DFT results

crystal; space group; case; functional; remark; result
alpha-NaFeO2-type HfN2Sr; -; Nb_Hf defect, in the growth that favours it most; r²SCAN with HSE06 band edges; further charges may be stable; "formation energy in the +1 charge state with the Fermi level at the valence band maximum -0.77 eV; formation energy in the 0 charge state with the Fermi level at the valence band maximum 0.42 eV"
Y4RuIr; C2/c; 193Ir Mössbauer spectrum; r²SCAN; -; "Ir quadrupole splitting 2.74 mm/s; electric field gradient (EFG) Vzz at iridium nuclei 16.6 ×10²¹ V/m²; η of the EFG at Ir 0.66"
Cl4CoNa; P-1, #2; -; r²SCAN+U shifted to the HSE06 gap; -; calculated offset of the absorption onset above the band gap 0.04 eV
Ag2O4SiZn; Pc, #7; -; r²SCAN; -; "per-axis rms displacement of Ag atoms from equilibrium at 298 K 0.148 angstrom; per-axis rms displacement of Zn atoms from equilibrium at 298 K 0.106 angstrom; per-axis rms displacement of Si atoms from equilibrium at 298 K 0.092 angstrom; per-axis rms displacement of O atoms from equilibrium at 298 K 0.117 angstrom"
P2_12_12 Pd7Se4(100)/C2/c BiO2(100) contact; -; -; r²SCAN+rVV10 with HSE06 band edges; this method failed a lab check: a barrier's change between two metals on one substrate; electron barrier height 0.23 eV
Ba5Ga2N4; Cmce; -; r²SCAN+rVV10; -; "convex hull distance ΔE_hull 73 meV per atom; cohesive energy 3.96 eV per atom; electronic density of states at the Fermi level N(EF) 0.10 per eV per atom; γ_band 2.5 mJ/(mol K²); density ρ 5.39 g cm⁻³"
GdHgNi2; Pmma, #51; -; r²SCAN; -; "magnitude of e²qQ/h at the Hg site 156 MHz; highest zero-field quadrupole resonance frequency of the Hg nuclei 87.9 MHz"
NbPtRu2; P4/mmm, #123; -; r²SCAN; -; "magnitude of e²qQ/h at the Ru site 16.7 MHz; highest zero-field quadrupole resonance frequency of the Ru nuclei 4.63 MHz; electric field gradient (EFG) Vzz at platinum nuclei -2.59 ×10²¹ V/m²; η of the EFG at Pt 0.00"
C10H8Cl2HgN2S2; C2/c, #15; -; r²SCAN+rVV10; -; "η of the EFG at N 0.18; electric field gradient (EFG) Vzz at mercury nuclei -32.0 ×10²¹ V/m²; η of the EFG at Hg 0.19"
CaAu2F8; Pnnm; -; r²SCAN; -; "electric field gradient (EFG) Vzz at gold nuclei -19.5 ×10²¹ V/m²; η of the EFG at Au 0.29"
CrF2O2; C2/m, #12; -; r²SCAN+rVV10; -; "hole density-of-states effective mass 5.6 m_e; NV (300 K) 3.3e+20 cm⁻³; E(VB) − E(VB−1) in the spin channel of the valence-band maximum 0.39 eV"
Fe2GaO7Sr2Y; Cc, #9; -; r²SCAN; -; Curie–Weiss θ -220 K
Ta2IrS6; C2/m; 193Ir Mössbauer spectrum; r²SCAN+rVV10; -; "Ir quadrupole splitting 1.79 mm/s; electric field gradient (EFG) Vzz at iridium nuclei 11.6 ×10²¹ V/m²; η of the EFG at Ir 0.05"
LiHC2O2; P-1, #2; holes; HSE06 with spin–orbit coupling; -; "absolute Seebeck coefficient S(T = 300 K) at doping level N = 1e+18 cm⁻³ 726 μV/K; absolute Seebeck coefficient S(T = 300 K) at doping level N = 1e+19 cm⁻³ 527 μV/K; absolute Seebeck coefficient S(T = 300 K) at doping level N = 1e+20 cm⁻³ 329 μV/K; absolute Seebeck coefficient S(T = 300 K) at doping level N = 1e+21 cm⁻³ 129 μV/K"
In2N4Sr5; Cmce, #64; -; r²SCAN; -; "Drude plasma energy ħΩ_p 2.04 eV; root mean square (RMS) electron velocity on the Fermi surface 4.68 ×10⁵ m/s; interconnect figure of merit ρλ 59.6 ×10⁻¹⁶ Ω m²; minimum unscreened plasma frequency 0.22 eV; max. plasma freq. 3.46 eV; resistivity–mean free path product along the best axis 20.6 ×10⁻¹⁶ Ω m²"
CoMgO4Pd; Imma, #74; -; r²SCAN+U; -; "rms displacement of Mg along the a axis at 298 K 0.078 angstrom; r.m.s. amplitude of vibration of magnesium parallel to the b axis at 298 K 0.074 angstrom; u_rms,∥c(Mg, 298 K) 0.074 angstrom; rms displacement of Co along the a axis at 298 K 0.071 angstrom; r.m.s. amplitude of vibration of cobalt parallel to the b axis at 298 K 0.072 angstrom; u_rms,∥c(Co, 298 K) 0.074 angstrom"
IrRu5V2; Amm2, #38; -; r²SCAN with spin–orbit coupling; -; "orbital moment of Ir for c-axis magnetisation 0.009 μB; orbital moment per Ir atom (M ∥ a) 0.013 μB"
KMoO8S2; P-3, #147; -; r²SCAN with spin–orbit coupling; -; "magnetocrystalline anisotropy energy per unit volume -0.28 MJ/m³; E_MAE -0.29 meV per magnetic atom"
O6Sr2TaV; P2_1/c, #14; -; r²SCAN+U; -; calculated energy band gap 1.36 eV
HfInO6Ru; P4_2nm, #102; -; r²SCAN with spin–orbit coupling; -; "magnetocrystalline anisotropy energy per unit volume -1.50 MJ/m³; E_MAE -1.0 meV per magnetic atom"
BaO2Sr; R-3m, #166; Fe_Sr defect; r²SCAN with HSE06 band edges; -; "charge-state transition level (4+/3+) referenced to the VBM 0.19 eV; charge-state transition level (3+/2+) referenced to the VBM 0.58 eV"
Ni3Pt4Cu; Pmma; -; r²SCAN with spin–orbit coupling; -; "orbital moment of Cu for c-axis magnetisation -0.006 μB; Cu orbital moment for magnetization along the b axis -0.010 μB"
PtAuF6; C2/c; 197Au Mössbauer spectrum; r²SCAN; -; "Au quadrupole splitting 3.55 mm/s; electric field gradient (EFG) Vzz at gold nuclei 31.9 ×10²¹ V/m²; η of the EFG at Au 0.57"
PtS8V4; P6_3/mmc, #194; -; r²SCAN with spin–orbit coupling; -; "magnetocrystalline anisotropy energy per unit volume -0.25 MJ/m³; E_MAE -0.34 meV per magnetic atom"
CoCu2DyO7Ra2; Pmmm, #47; -; HSE; 4f moments left out; "largest absolute integrated magnetization in any Co atomic sphere 1.69 μB; largest absolute integrated magnetization in any Cu atomic sphere 0.67 μB"
IrNi5Te12; C2/m, #12; -; r²SCAN+rVV10; -; "electric field gradient (EFG) Vzz at iridium nuclei 9.85 ×10²¹ V/m²; η of the EFG at Ir 0.05; magnitude of e²qQ/h at the Ir site 194 MHz; highest zero-field quadrupole resonance frequency of the Ir nuclei 97.2 MHz"
CrNb6V; I4/mmm, #139; -; r²SCAN with spin–orbit coupling; -; "magnetocrystalline anisotropy energy per unit volume 0.089 MJ/m³; E_MAE 0.037 meV per magnetic atom"
BaF4ORu; Pbcm, #57; -; r²SCAN; -; "rms displacement of O along the a axis at 298 K 0.104 angstrom; r.m.s. amplitude of vibration of oxygen parallel to the b axis at 298 K 0.104 angstrom; u_rms,∥c(O, 298 K) 0.086 angstrom; rms displacement of F along the a axis at 298 K 0.127 angstrom; r.m.s. amplitude of vibration of fluorine parallel to the b axis at 298 K 0.112 angstrom; u_rms,∥c(F, 298 K) 0.121 angstrom"
Cl10In6Ir; P-1, #2; 193Ir Mössbauer parameters; r²SCAN+rVV10; -; "Ir quadrupole splitting 4.52 mm/s; electric field gradient (EFG) Vzz at iridium nuclei 29.2 ×10²¹ V/m²; η of the EFG at Ir 0.11"
CdMg4S5; I-4m2, #119; -; r²SCAN; -; "per-axis rms displacement of Mg atoms from equilibrium at 298 K 0.114 angstrom; per-axis rms displacement of Cd atoms from equilibrium at 298 K 0.126 angstrom; per-axis rms displacement of S atoms from equilibrium at 298 K 0.109 angstrom"
Bi2Pd6Pt; C2/m, #12; -; r²SCAN; -; "electric field gradient (EFG) Vzz at platinum nuclei -12.0 ×10²¹ V/m²; η of the EFG at Pt 0.01"
AuPoRb3; P6_3/m, #176; 197Au Mössbauer parameters; r²SCAN+rVV10; -; "Au quadrupole splitting -5.01 mm/s; electric field gradient (EFG) Vzz at gold nuclei -47.2 ×10²¹ V/m²; η of the EFG at Au 0.00"